DFT-HSE06 predicts that Na2HfSe3 [C2/m] has a calculated direct gap Eg^dir of 2.60 eV, a calculated fundamental gap including spin–orbit effects of 2.27 eV and a calculated Eg^dir (with SOC) of 2.55 eV. DFT-r2SCAN predicts that In₅Cu₂Y₄ [P2/m, monoclinic] has a volume of 23.9 Å³ per atom. DFT-r2SCAN predicts that Ga₂Sr₂BaSi₂ [Immm, orthorhombic] has a Si-site Vzz of 1.80 ×10²¹ V/m² and a η of the EFG at Si of 0.63. DFT-r2SCAN gives CdBiO₃ [R3, rhombohedral] a 6s-projected electron count per Bi site in the occupied bands of 1.4, a VBM-referenced center of mass of the occupied Bi 6s partial DOS of -8.96 eV, a 6p-projected electron count per Bi site in the occupied bands of 1.2, a VBM-referenced center of mass of the occupied Bi 6p partial DOS of -4.16 eV, a 4d-projected electron count per Cd site in the occupied bands of 9.9 and a VBM-referenced center of mass of the occupied Cd 4d partial DOS of -7.03 eV. DFT-r2SCAN predicts that KBaAmO4 [I4mm] has a valence-band separation Ev1 − Ev2 within the VBM spin channel of 0.01 eV. DFT-r2SCAN gives SnAlLa [P-6m2, hexagonal] a La-site Vzz of 2.83 ×10²¹ V/m², a η of the EFG at La of 0.00, a magnitude of the La quadrupole coupling constant of 14.1 MHz, a highest-frequency La NQR line of 3.02 MHz, an Al-site Vzz of -0.73 ×10²¹ V/m² and a η of the EFG at Al of 0.00. r2SCAN+U gives V₄MgO₈ [C2, monoclinic] a Néel temperature TN of 78 K, a T_MFA of 195 K, a Weiss temperature θW of 37 K, a spin wave (SW) bandwidth WSW of 144 meV, a max. magnon speed of 8.5 km/s and a lowest magnon velocity of 3.7 km/s. DFT-r2SCAN gives Au₄Y₃Ca [R-3m, rhombohedral] a DOS at the Fermi level of 0.53 per eV per atom. DFT-r2SCAN gives FeMn₂ [I4/mmm, tetragonal] a largest sphere-integrated spin magnetic moment of 3.62 μB. DFT-r2SCAN predicts that Mg₆ScCa [P-6m2, hexagonal] has an elastic tensor component C11 of 58.3 GPa, an elastic tensor component C12 of 37.6 GPa, an elastic tensor component C13 of 17.1 GPa, an elastic tensor component C33 of 85.2 GPa and an elastic tensor component C44 of 21.8 GPa. DFT-r2SCAN gives GaFe₃B [C2/m, monoclinic] a bulk modulus of 164 GPa. DFT-r2SCAN predicts that La2RhPt3As4 [P-4m2] has a L* of 74, a CIELAB a* of 1, a b* of 2 and a chroma in the CIE L*a*b* colour space of 2. DFT-r2SCAN predicts that Mg3Zn2As4 [C2/m] has a volume of 19.9 Å³ per atom. r2SCAN+rVV10 gives IO₂ [P2₁/c, monoclinic] a Pugh's ductility index (B/G) of 1.44, a longitudinal elastic wave velocity (vl) of 3.29 km/s, a transverse acoustic velocity of 1.97 km/s, an average sound speed v_avg of 2.18 km/s, a Debye temperature θD of 259 K and a minimum lattice contribution to the thermal conductivity of 0.64 W m⁻¹ K⁻¹. r2SCAN+U predicts that V₄O₉ [Pnma, orthorhombic] has a DOS at the Fermi level of 0.099 per eV per atom. DFT-r2SCAN predicts that Ba4YZn5 [P4/mmm] has a volume of 31.0 Å³ per atom. DFT-r2SCAN predicts that RuTiScO₆ [P-31c, trigonal] has a Sc-site Vzz of -0.50 ×10²¹ V/m², a η of the EFG at Sc of 0.09, a magnitude of the Sc quadrupole coupling constant of 2.67 MHz, a highest-frequency Sc NQR line of 0.572 MHz, a Ti-site Vzz of 1.19 ×10²¹ V/m² and a η of the EFG at Ti of 0.04. r2SCAN+rVV10 predicts that AmNa₂Se₃ [C2/m, monoclinic] has a volume of 25.6 Å³ per atom. DFT-r2SCAN predicts that IrMn₄Mo [F-43m, cubic] has an ε″ (interband, 3 eV) of 24 and an ε″ (interband, 5 eV) of 11. r2SCAN shifted to the HSE06 gap predicts that Y₂C₃O₉ [I2₁3, cubic] has a static refractive index n(0) of 1.63, an ion-clamped dielectric constant of 2.64, an index of refraction at 589 nm of 1.64, a constringence of 58, an optical absorption edge at 1 μm⁻¹ (direct transitions only) of 7.79 eV and a calculated onset energy in excess of the band gap Eg of 0.06 eV. DFT-r2SCAN predicts that Zn₃Pd₄Sc [R-3m, rhombohedral] has a L* of 76, a CIELAB a* of 5, a b* of 2 and a chroma in the CIE L*a*b* colour space of 5. DFT-r2SCAN gives MgB2C2 [Cmce] an electron effective mass for density of states calculations of 1.4 m_0, a 300 K effective density of conduction-band states NC of 4.3e+19 per cm³, an energy offset of the second conduction band from the first of 0.00 eV, a mh of 0.64 m_0, a density-of-states mass md* for holes of 1.6 m_0 and a Nv at 300 K of 5e+19 per cm³. DFT-r2SCAN gives Ru₆Gd₄O₁₉ [I23, cubic] a m(Gd) of 6.91 μB and a m(Ru) of 0.78 μB. DFT-r2SCAN gives AlZn₄Ag₅ [P4/mmm, tetragonal] a volume of 15.6 Å³ per atom. r2SCAN+rVV10 gives ReCsH₂Cl₈ [P-1, triclinic] an enthalpy of formation of -1.08 eV/atom. DFT-r2SCAN predicts that AlZn₂Pd₅ [Pbam, orthorhombic] has a free-carrier plasma frequency of 4.41 eV, a root mean square (RMS) electron velocity on the Fermi surface of 6.39 ×10⁵ m/s, a ρλ of 17.2 ×10⁻¹⁶ Ω m², a lowest free-carrier plasma energy of 4.18 eV, a maximum plasma frequency of 4.55 eV and a product of resistivity and electron mean free path along the most favourable axis of 16.5 ×10⁻¹⁶ Ω m². r2SCAN+rVV10 gives 1T-PtSe2 [P-3m1] a Se-site Vzz of -7.29 ×10²¹ V/m² and a η of the EFG at Se of 0.00. DFT-r2SCAN predicts that Mg5Rh6Sb [Immm] has a bulk modulus of 140 GPa. DFT-r2SCAN gives NiCoSb2S2 [P21] a calculated electronic band gap of 0.00 eV. r2SCAN+rVV10 gives AuSb₂H₄F₁₆ [P-1, triclinic] a bulk modulus of 21 GPa. DFT-r2SCAN gives C15 LaMg2 [Fd-3m] an ε″ (interband, 3 eV) of 8.0 and an ε″ (interband, 5 eV) of 9.3. DFT-r2SCAN gives Mn3Ni12Si [P4/mmm] a volume of 11.0 Å³ per atom.